Simulation summary

- 6-atom Al cluster on clean W2N(001) in the tetragonal β-Mo2N structure type, no chemical reaction with the support: PBEsol (remark: the same calculation in r2SCAN+rVV10 missed its lab check; the surface is metastable, as it has a lower form) energy of the heaped or upright form less the flat-lying form 0.83 eV
- 4-atom palladium nucleus on the surface of monolayer MoS2, no chemical reaction with the support: PBEsol (remark: the same calculation in r2SCAN+rVV10 missed its lab check) energy of the heaped or upright form less the flat-lying form 0.10 eV
- a 5-atom W cluster on hydroxylated α-Al2O3(0001), with 15.3 bridging OH per nm², unreacted with the surface: r2SCAN+rVV10 (remark: this method missed its lab check; may include a change of the surface itself; rests on an intact structure that is metastable against reacting with the surface) energy of the heaped or upright form less the flat-lying form -4.41 eV
- a 5-atom Pd cluster on Cu(100), unreacted with the surface: PBEsol (remark: the same calculation in r2SCAN+rVV10 missed its lab check; a larger cell may hold a lower, longer shape; rests on an intact structure that is metastable against reacting with the surface) energy of the heaped or upright form less the flat-lying form 0.83 eV
- Co_2 cluster on α-cristobalite SiO2(101) functionalized with F at 4.9 per nm², no chemical reaction with the support: PBEsol (remark: the same calculation in r2SCAN+rVV10 missed its lab check; the flat form isn't level) energy of the heaped or upright form less the flat-lying form 0.42 eV
- supported Ru_2 cluster on bare TiC(100), no chemical reaction with the support: r2SCAN+rVV10 (remark: this method missed its lab check) energy of the heaped or upright form less the flat-lying form 3.02 eV
- cluster of 3 Ag atoms on Co(0001), no chemical reaction with the support: RPBE (remark: the same calculation in r2SCAN+rVV10 missed its lab check) energy of the heaped or upright form less the flat-lying form 0.68 eV
- cluster of 4 Ag atoms on Pt(111), no chemical reaction with the support: r2SCAN+rVV10 (remark: this method missed its lab check; the program warned about an electronic state) energy of the heaped or upright form less the flat-lying form 0.80 eV
- a 4-atom Mo cluster on bare β-Mo2N(001), unreacted with the surface: r2SCAN+rVV10 (remark: this method missed its lab check; the slab's magnetism may be an artefact) energy of the heaped or upright form less the flat-lying form 1.80 eV
- a 3-atom Bi cluster on monolayer h-BN, unreacted with the surface: r2SCAN+rVV10 (remark: this method missed its lab check) energy of the heaped or upright form less the flat-lying form 0.13 eV
- cluster of 5 Au atoms on Ru(0001) precovered with 0.25 ML of O at hcp sites in a (2×2) pattern, no chemical reaction with the support: RPBE (remark: the same calculation in r2SCAN+rVV10 missed its lab check; a larger cell may hold a lower, longer shape) energy of the heaped or upright form less the flat-lying form -0.14 eV
- cluster of 2 copper atoms on an octahedrally coordinated (1T) HfS2 monolayer, no chemical reaction with the support: PBEsol (remark: the same calculation in r2SCAN+rVV10 missed its lab check) energy of the heaped or upright form less the flat-lying form 1.31 eV
- 4-atom Rh cluster on CH3-terminated Si(111), with one CH3 per top-layer Si atom, no chemical reaction with the support: HSE06+D3(BJ)//r2SCAN+rVV10 (remark: the same calculation in r2SCAN+rVV10 missed its lab check; rests on an intact structure that is metastable against reacting with the surface; the flat form may be barely stable, or a saddle; the flat form isn't level) energy of the heaped or upright form less the flat-lying form -2.75 eV
- 4-atom Cu cluster on bare Si0.5Ge0.5(100), with buckled dimers (p(2×2)), no chemical reaction with the support: rev-vdW-DF2 (remark: the same calculation in r2SCAN+rVV10 missed its lab check; an atom lies within the surface) energy of the heaped or upright form less the flat-lying form 0.26 eV
- cluster of 6 Cu atoms on Ta(110), no chemical reaction with the support: r2SCAN+rVV10 (remark: this method missed its lab check) energy of the heaped or upright form less the flat-lying form 1.03 eV
- 4-atom manganese nucleus on the surface of monolayer WSe2, no chemical reaction with the support: r2SCAN+rVV10 (remark: this method missed its lab check) energy of the heaped or upright form less the flat-lying form -0.24 eV
- Ag_2 cluster on TiN(111) with NH at 100% of the next-layer N sites, no chemical reaction with the support: r2SCAN+rVV10 (remark: this method missed its lab check; the flat form may be barely stable, or a saddle; an idealized termination) energy of the heaped or upright form less the flat-lying form -0.30 eV
- cluster of 6 Pt atoms on W(110), no chemical reaction with the support: r2SCAN+rVV10 (remark: this method missed its lab check) energy of the heaped or upright form less the flat-lying form 2.45 eV
- 6-atom nickel nucleus on the surface of monolayer MoSe2, no chemical reaction with the support: HSE06+D3(BJ)//r2SCAN+rVV10 (remark: the same calculation in r2SCAN+rVV10 missed its lab check; the program warned about an electronic state; the flat form isn't level) energy of the heaped or upright form less the flat-lying form -1.12 eV
- cluster of 4 Cu atoms on Mo(110), no chemical reaction with the support: r2SCAN+rVV10 (remark: this method missed its lab check) energy of the heaped or upright form less the flat-lying form 1.32 eV
- a 6-atom Rh cluster on bare rutile TiO2(110), unreacted with the surface: PBEsol (remark: the same calculation in r2SCAN+rVV10 missed its lab check; the program warned about an electronic state; depends on the slab's thickness) energy of the heaped or upright form less the flat-lying form -1.41 eV
- adsorbed magnesium cluster of 5 atoms on clean distorted cubic TaN(100), no chemical reaction with the support: PBEsol (remark: the same calculation in r2SCAN+rVV10 missed its lab check; a larger cell may hold a lower, longer shape; a soft, vacancy-free slab, unlike the real crystal) energy of the heaped or upright form less the flat-lying form 0.64 eV
- supported Au_4 cluster on bare GaAs(110), no chemical reaction with the support: r2SCAN+rVV10 (remark: this method missed its lab check; the flat form isn't level) energy of the heaped or upright form less the flat-lying form 0.70 eV
- a 3-atom Ru cluster on bare NiAl(110), unreacted with the surface: r2SCAN+rVV10 (remark: this method missed its lab check; its magnetic state differs between methods) energy of the heaped or upright form less the flat-lying form 1.65 eV
- supported Co_3 cluster on bare MgO(100), no chemical reaction with the support: r2SCAN+rVV10 (remark: this method missed its lab check; the flat form isn't level) energy of the heaped or upright form less the flat-lying form -0.22 eV
- cluster of 4 Rh atoms on Ag(111), no chemical reaction with the support: PBEsol (remark: the same calculation in r2SCAN+rVV10 missed its lab check; its magnetic state differs between methods) energy of the heaped or upright form less the flat-lying form 0.94 eV
- Pt3 cluster adsorbed on graphene, no chemical reaction with the support: rev-vdW-DF2 (remark: the same calculation in r2SCAN+rVV10 missed its lab check) energy of the heaped or upright form less the flat-lying form -1.09 eV
- Ir_4 cluster on the clean wurtzite ZnO(10-10) surface, no chemical reaction with the support: r2SCAN+rVV10 (remark: this method missed its lab check; rests on an intact structure that is metastable against reacting with the surface; the flat form isn't level) energy of the heaped or upright form less the flat-lying form 0.29 eV
- cluster of 4 tungsten atoms on an octahedrally coordinated (1T) PtSe2 monolayer, no chemical reaction with the support: PBEsol (remark: the same calculation in r2SCAN+rVV10 missed its lab check; rests on an intact structure that is metastable against reacting with the surface; the flat form isn't level) energy of the heaped or upright form less the flat-lying form -0.84 eV
- supported Sb_5 cluster on bare GaN(10-10), no chemical reaction with the support: r2SCAN+rVV10 (remark: this method missed its lab check; a larger cell may hold a lower, longer shape) energy of the heaped or upright form less the flat-lying form 1.05 eV
- a 5-atom Ti cluster on bare ZrN(100), unreacted with the surface: r2SCAN+rVV10 (remark: this method missed its lab check) energy of the heaped or upright form less the flat-lying form 0.25 eV
- 5-atom Mo cluster on bare β-Si3N4(0001), no chemical reaction with the support: r2SCAN+rVV10 (remark: this method missed its lab check; an atom lies within the surface; the surface is metastable, as it has a lower form; the flat form isn't level) energy of the heaped or upright form less the flat-lying form 0.79 eV